We ran LAK on r2SCAN geometries on a Zn atom (bonded to 3 O; to 4 O without the defect; 2.70 Å from the defect) at an O vacancy holding one H (charge +1; as H on metal; the missing O was bonded to 2 In and 1 Zn; nearest metals In at 2.1 Å, In at 2.1 Å, Zn at 2.7 Å, Zn at 3.6 Å and Zn at 3.6 Å) in low-density a-InGaZnO4 (ρ = 5.53 g/cm³) (remark: such values missed their lab check; a learned potential made the glass) and found that its C_Q(⁶⁷Zn) is 55.5 MHz.